Computed values

Within r2SCAN, SiS2 (space group I41/acd) is found to have an E<sub>f</sub> of -0.8 eV/atom. In experiments on SiS2 (Ibam), the formation enthalpy is -250.6 kJ/mol (298 K). Within r2SCAN+U, LuBi3O6 (space group P-1) is found to have an E<sub>f</sub> of -2.0 eV/atom. Within r2SCAN, monoclinic K<sub>6</sub>Li<sub>5</sub>TlBa<sub>5</sub>Zn<sub>6</sub>GeF<sub>36</sub> (space group Cm) is found to have an E<sub>f</sub> of -3.2 eV/atom. Within r2SCAN, tetragonal Ba<sub>3</sub>SiTeSe<sub>4</sub> (space group P4/ncc) is found to have an E<sub>f</sub> of -1.8 eV/atom. Within r2SCAN, monoclinic ZnSc<sub>3</sub>InGa<sub>4</sub>TiO<sub>15</sub> (space group C2) is found to have an E<sub>f</sub> of -2.7 eV/atom. Within r2SCAN, Ti4Pt2B9 (space group P3m1) is found to have an E<sub>f</sub> of -0.9 eV/atom. Within r2SCAN, tetragonal MnFe<sub>5</sub>Ir<sub>2</sub> intermetallic (space group P4/mmm) is found to have an E<sub>f</sub> of -0.2 eV/atom. tetragonal sodium neodymium cobalt silicide (NaNd<sub>2</sub>Co<sub>2</sub>Si<sub>2</sub>) (space group I4/mmm) was studied in PBEsol, where its E<sub>f</sub> equals -0.6 eV/atom. cubic ruthenium gallium germanide (Ru<sub>2</sub>GaGe) (space group Fm-3m) was studied in r2SCAN, where its E<sub>f</sub> equals -0.3 eV/atom. Within HSE06, orthorhombic Zn<sub>4</sub>Be<sub>2</sub>As<sub>3</sub>N<sub>9</sub> (space group Cmc2<sub>1</sub>) is found to have an E<sub>f</sub> of -0.2 eV/atom. orthorhombic K<sub>2</sub>CuZnAlTe<sub>4</sub> (space group I222) was studied in r2SCAN+rVV10, where its E<sub>f</sub> equals -0.8 eV/atom. ThCr2Si2-type SrPd<sub>2</sub>Sb<sub>2</sub> (space group I4/mmm) was studied in r2SCAN, where its E<sub>f</sub> equals -0.8 eV/atom. Si5O4N4 (space group Pmn21) was studied in r2SCAN, where its E<sub>f</sub> equals -2.1 eV/atom. Within r2SCAN, triclinic copper molybdenum oxide (Cu<sub>2</sub>Mo<sub>4</sub>O<sub>13</sub>) (space group P-1) is found to have an E<sub>f</sub> of -1.8 eV/atom. Within r2SCAN+rVV10, rhombohedral sodium indium telluride (NaInTe<sub>2</sub>) (space group R-3m) is found to have an E<sub>f</sub> of -0.7 eV/atom. Within PBEsol, Mg2Hf3 (space group P-3m1) is found to have an E<sub>f</sub> of 0.1 eV/atom. Within r2SCAN, orthorhombic Ti<sub>3</sub>Pt<sub>7</sub>Au<sub>4</sub> intermetallic (space group Cmmm) is found to have an E<sub>f</sub> of -0.7 eV/atom. Mg2SiTe4 (space group I-4) was studied in r2SCAN+rVV10, where its E<sub>f</sub> equals -0.6 eV/atom. Within r2SCAN+U, monoclinic titanium vanadium oxide (TiV<sub>9</sub>O<sub>25</sub>) (space group P2<sub>1</sub>/m) is found to have an E<sub>f</sub> of -2.3 eV/atom. monoclinic Zn<sub>12</sub>ScZrTi<sub>4</sub>O<sub>7</sub>N<sub>11</sub> (space group Pc) was studied in HSE06, where its E<sub>f</sub> equals -1.2 eV/atom. Within r2SCAN, Zr<sub>2</sub>AlC MAX phase is found to have an E<sub>f</sub> of -0.7 eV/atom. Within r2SCAN, tetragonal lead hafnium oxide (Pb<sub>2</sub>HfO<sub>6</sub>) (space group P4<sub>2</sub>/mnm) is found to have an E<sub>f</sub> of -1.9 eV/atom. Within BEEF-vdW, rhombohedral Pt<sub>5</sub>Ag<sub>3</sub> intermetallic (space group R-3m) is found to have an E<sub>f</sub> of 0.0 eV/atom. trigonal HfTa<sub>3</sub>Ge<sub>2</sub>C<sub>3</sub> (space group P3m1) was studied in r2SCAN+rVV10, where its E<sub>f</sub> equals -0.6 eV/atom. Within HSE06+D3, tetragonal cadmium gallium tin arsenide (CdGa<sub>2</sub>SnAs<sub>4</sub>) (space group I-42m) is found to have an E<sub>f</sub> of -0.3 eV/atom. rocksalt BaSe was studied in HSE06, where its E<sub>f</sub> equals -2.3 eV/atom. As measured, BaSe (Fm-3m) has a formation enthalpy of -89 kcal/mol (298.15 K). monoclinic LuHf<sub>2</sub>O<sub>5</sub>I (space group P2<sub>1</sub>/c) was studied in r2SCAN, where its E<sub>f</sub> equals -3.5 eV/atom. Within r2SCAN, ScZr3C2NHF (space group R3m) is found to have an E<sub>f</sub> of -1.6 eV/atom. orthorhombic Cs<sub>2</sub>In<sub>2</sub>SiP<sub>4</sub> (space group Ibam) was studied in r2SCAN+rVV10, where its E<sub>f</sub> equals -0.5 eV/atom. Within r2SCAN, LiSn3 (space group R-3m) is found to have an E<sub>f</sub> of -0.1 eV/atom. Within r2SCAN, orthorhombic UPt<sub>6</sub>Ga intermetallic (space group Cmmm) is found to have an E<sub>f</sub> of -0.6 eV/atom. Within r2SCAN, triclinic bismuth zirconium oxide (Bi<sub>2</sub>Zr<sub>5</sub>O<sub>13</sub>) (space group P-1) is found to have an E<sub>f</sub> of -3.1 eV/atom.